DFT results

When gaseous Pd(PF3)3 (name: tris(trifluorophosphine)palladium) is calculated with B2GP-PLYP-D3(BJ)//ωB97X-D3(BJ) (remark: not checked against measurements), the first vertical ionization energy is 9.89 eV, the adiabatic ionisation energy is 8.59 eV, the vertical electron affinity is 1.05 eV, the AEA is 1.44 eV and the anion vertical detachment energy is 1.86 eV.
When gaseous Nb(NtBu)F2 (name: (tert-butylimido)difluoroniobium) is calculated with PBE0-D3(BJ)//ωB97X-D3(BJ) (remark: not checked against measurements), the first vertical ionization energy is 8.03 eV, the adiabatic ionisation energy is 7.60 eV, the vertical electron affinity is 1.01 eV, the AEA is 1.09 eV and the anion vertical detachment energy is 1.15 eV.
When gaseous Si(O)MeCl (name: chloro(methyl)oxosilicon) is calculated with CCSD(T)//ωB97X-D3(BJ) (remark: not checked against measurements), the first vertical ionization energy is 10.78 eV, the adiabatic ionisation energy is 10.22 eV, the AEA is 1.04 eV and the anion vertical detachment energy is 2.13 eV.
We ran B2GP-PLYP-D3(BJ)//ωB97X-D3(BJ) on gaseous HfF4(SMe2) (name: (dimethyl sulfide)tetrafluorohafnium) (remark: not checked against measurements) and found that its first vertical ionization energy is 10.30 eV, its adiabatic ionization energy (AIE) with the cation as a loose complex of fragments is 9.10 eV, its adiabatic EA with the anion optimized to a complex of weakly interacting fragments is 0.72 eV and its vertical detachment energy (VDE) of the anion as a loosely bound fragment complex is 4.62 eV.
When gaseous Ir(hfac)(CO)2 (name: dicarbonyl(hexafluoroacetylacetonato)iridium) is calculated with r²SCAN-D4//ωB97X-D3(BJ) (remark: not checked against measurements), the first vertical ionization energy is 9.02 eV, the adiabatic ionisation energy is 8.90 eV, the vertical electron affinity is 1.74 eV, the AEA is 2.26 eV and the anion vertical detachment energy is 2.44 eV.
When gaseous MoO2Cl(NH2) (name: amidochlorodioxomolybdenum) is calculated with PBE0-D3(BJ)//ωB97X-D3(BJ) (remark: not checked against measurements), the first vertical ionization energy is 10.73 eV, the adiabatic ionisation energy is 10.27 eV and the vertical electron affinity is 0.80 eV.
We ran B2GP-PLYP-D3(BJ)//ωB97X-D3(BJ) on gaseous AsClBr2 (name: dibromochloroarsine) and found that its first vertical ionization energy is 10.19 eV.
When gaseous Si(nPr)(OMe)2 (name: dimethoxo(propyl)silicon) is calculated with CCSD(T)//ωB97X-D3(BJ) (remark: not checked against measurements), the first vertical ionization energy is 7.12 eV, the adiabatic ionisation energy is 5.77 eV, the vertical electron affinity is 0.45 eV, the AEA is 1.23 eV and the anion vertical detachment energy is 1.97 eV.
We ran ωB97M-V//ωB97X-D3(BJ) on gaseous Ir(OMe)2 (name: dimethoxoiridium) (remark: not checked against measurements; a ground state's spin is unsure) and found that its first vertical ionization energy is 8.14 eV, its adiabatic ionisation energy is 7.47 eV, its vertical electron affinity is 1.11 eV and its AEA is 1.77 eV.
We ran ωB97M-V//ωB97X-D3(BJ) on gaseous Ta(NtBu)Cl (name: (tert-butylimido)chlorotantalum) (remark: not checked against measurements; spin-contaminated) and found that its first vertical ionization energy is 7.18 eV, its adiabatic ionisation energy is 6.97 eV, its vertical electron affinity is 1.36 eV, its AEA is 1.77 eV and its anion vertical detachment energy is 1.98 eV.
When gaseous ZrO (name: zirconium monoxide) is calculated with PBE0-D3(BJ)//ωB97X-D3(BJ) (remark: not checked against measurements; a ground state's spin is unsure; not a one-electron transition, so may not be a spectrum's first strong band), the first vertical ionization energy is 6.73 eV.
When gaseous Ru(PhEt)(chd) (name: (1,3-cyclohexadiene)(ethylbenzene)ruthenium) is calculated with B2GP-PLYP-D3(BJ)//ωB97X-D3(BJ) (remark: not checked against measurements), the first vertical ionization energy is 7.03 eV and the adiabatic ionisation energy is 6.43 eV.